Computed values

r²SCAN predicts that the C interstitial in beta-Si₃N₄ (charge -2, on the N site with 3 Si at 1.73 to 1.74 Å) (remark: such values missed their lab check) has a N 1s binding energy shift from the defect-free crystal in the initial-state approximation, for one atom 3.4 Å from the defect centre (lower value of 2 site types at this distance) of -1.29 eV, an initial-state chemical shift of the nitrogen 1s binding energy, referenced to the perfect lattice, for the atom with the higher value of 2 distinct kinds lying 3.4 Å from the centre of the defect of -0.76 eV, a N 1s XPS binding energy shift from the pristine host (initial-state approximation, one atom 3.5 Å away from the defect center) of -0.71 eV and a N 1s XPS binding energy shift from the pristine host (initial-state approximation, one atom 4.3 Å away from the defect center) of -1.46 eV.

r²SCAN gives an O–H defect pair (O_N–Hᵢ) in w-AlN (charge 0) (remark: such values missed their lab check) an average initial-state N 1s core-level shift (CLS, binding-energy scale) from pristine bulk for 2 atoms in the shell 2.6 Å from the defect center, lower in value of the shell's 2 environments of -0.34 eV, an initial-state ΔEB(N 1s) w.r.t. perfect crystal (avg. of 2 atoms at r = 2.6 Å from defect center, higher-valued of 2 site types at this r) of -0.11 eV, a N 1s XPS binding energy shift from the pristine host (initial-state approximation, one atom 3.2 Å away from the defect center) of 0.24 eV, a N 1s XPS binding energy shift from the pristine host (initial-state approximation, one atom 3.5 Å away from the defect center) of -0.12 eV and a N 1s XPS binding energy shift from the pristine host (initial-state approximation, one atom 3.9 Å away from the defect center) of 0.11 eV.

r²SCAN gives an O antisite on the N site in sinoite (Si₂N₂O) (charge -1) (remark: such values missed their lab check) an initial-state chemical shift of the nitrogen 1s binding energy, referenced to the perfect lattice, for the atom with the higher value of 2 distinct kinds lying 3.1 Å from the centre of the defect of -0.50 eV, a N 1s XPS binding energy shift from the pristine host (initial-state approximation, one atom 3.3 Å away from the defect center) of -0.41 eV, an O 1s XPS binding energy shift from the pristine host (initial-state approximation, one atom 3.4 Å away from the defect center) of -0.78 eV and a N 1s XPS binding energy shift from the pristine host (initial-state approximation, one atom 3.4 Å away from the defect center) of -0.92 eV.

r²SCAN predicts that As on N's site next to interstitial H in wurtzite GaN (space group P63mc) (charge -1) (remark: such values missed their lab check) has a N 1s XPS binding energy shift from the pristine host (initial-state approximation, one atom 2.0 Å away from the defect center) of -0.71 eV, a mean initial-state N 1s binding energy shift of 2 atoms at 2.1 Å from the defect centre, relative to the pristine crystal of -0.89 eV, a N 1s binding energy shift from the defect-free crystal in the initial-state approximation, for one atom 3.7 Å from the defect centre (lower value of 2 site types at this distance) of -0.62 eV and an initial-state ΔEB(N 1s) w.r.t. perfect crystal (avg. of 2 atoms at r = 3.7 Å from defect center, higher-valued of 2 site types at this r) of -0.47 eV.

r²SCAN predicts that a Si–vacancy defect pair (Si_B–v_N) in cubic BN (charge +2) (remark: such values missed their lab check) has a mean initial-state N 1s binding energy shift of 3 atoms at 2.1 Å from the defect centre, relative to the pristine crystal of 1.36 eV, a mean initial-state N 1s binding energy shift of 6 atoms at 2.6 Å from the defect centre, relative to the pristine crystal of 1.63 eV and a mean initial-state N 1s binding energy shift of 3 atoms at 3.1 Å from the defect centre, relative to the pristine crystal of 1.54 eV.